* Fm-3m Al(100) grown on R-3m B(11-20): r²SCAN+rVV10 minimum atom–atom distance between film and substrate 2.11 Å, interface dipole 0.832 eV